Computed values

When ordered In₀.₅Al₀.₅Sb [P3m1, #156] is calculated with HSE, the calculated band gap is 1.12 eV.

When NaAgNb₂O₆ [R3, #146] is calculated with an optimally tuned hybrid with spin-orbit coupling, the calculated band gap is 4.72 eV.